DFT results

| crystal | symmetry | functional | remark | ΔE(C2/m − this structure) [eV per atom] |
|---|---|---|---|---|
| rhombohedral ScBr3 | R-3 | rev-vdW-DF2 | has imaginary modes | 0.002 |